{"compound": "anatase TiO2", "space_group": "I41/amd", "system": "metal: Al", "method": "DFT-r2SCAN", "lower limit of the electrochemical stability window vs. Al [V]": 0.75, "gravimetric aluminum storage capacity in the initial reduction step [mAh/g]": 151}